Calculated properties

Within r2SCAN+rVV10, Y₂Bi₄S₉ [P3̄c1, No. 165] is found to have an energy separation ΔE to the next valence band of 0.26 eV.
Within r²SCAN, Ca₂ZrTiSi₂O₁₀ [P1̄, No. 2] is found to have an energy separation ΔE to the next valence band of 0.06 eV.
Within r²SCAN, zirconium pyrophosphate [Pa3̄, No. 205] is found to have an energy separation ΔE to the next valence band of 0.00 eV.
SeS2 [P1] was studied in r2SCAN+rVV10, where its energy separation ΔE to the next valence band equals 0.09 eV.
Within r2SCAN+rVV10, VHSeS [R3m] is found to have an energy separation ΔE to the next valence band of 0.67 eV.
Ba2SrAl2P4 [C2/m] was studied in r2SCAN+rVV10, where its energy separation ΔE to the next valence band equals 0.25 eV.
Within r²SCAN, Au₂Al₂SeS₃ [C2, No. 5] is found to have an energy separation ΔE to the next valence band of 0.68 eV.
silica [C222, No. 21] was studied in r²SCAN, where its energy separation ΔE to the next valence band equals 0.00 eV.
C₆H₁₄ClNO₅ [P2₁, No. 4] was studied in r2SCAN+rVV10, where its energy separation ΔE to the next valence band equals 0.00 eV.
sodium tetratellurite [P1̄, No. 2] was studied in r²SCAN, where its energy separation ΔE to the next valence band equals 0.11 eV.
Within r2SCAN+rVV10, BaCeCu₂Cl₈ [P3̄, No. 147] is found to have an energy separation ΔE to the next valence band of 0.00 eV.
Within r²SCAN, yttrium orthoaluminate [Pnma, No. 62] is found to have an energy separation ΔE to the next valence band of 0.00 eV.